Computed values

| Formula | Space group | Theory | Result |
|---|---|---|---|
| Rh₅CoV₆ | Immm, no. 71 | r²SCAN | occupation n_3d per V atom 3.8; occupied V 3d band center relative to the Fermi level -1.98 eV; occupation n_3d per Co atom 7.8; occupied Co 3d band center relative to the Fermi level -2.13 eV; occupation n_4d per Rh atom 8.3; occupied Rh 4d band center relative to the Fermi level -3.29 eV |
| Zn₂Ag₄La | I4/mmm, no. 139 | r²SCAN | occupation n_5d per La atom 2.6; occupied La 5d band center relative to the Fermi level -2.49 eV; occupation n_4f per La atom 0.2; occupied La 4f band center relative to the Fermi level -2.40 eV; occupation n_4d per Ag atom 9.8; occupied Ag 4d band center relative to the Fermi level -5.22 eV |
| Bi₂PbTlCs | I-4m2, no. 119 | r2SCAN+rVV10 | occupation n_5p per Cs atom 6.0; occupied Cs 5p band center relative to the Fermi level -9.77 eV; occupation n_6s per Tl atom 1.7; occupied Tl 6s band center relative to the Fermi level -5.92 eV; occupation n_6p per Tl atom 1.6; occupation n_6s per Pb atom 1.8 |
| AlZnMg | P-62m, no. 189 | r²SCAN | occupation n_3d per Zn atom 9.9; occupied Zn 3d band center relative to the Fermi level -7.82 eV; occupation n_3p per Al atom 3.1; occupied Al 3p band center relative to the Fermi level -3.39 eV |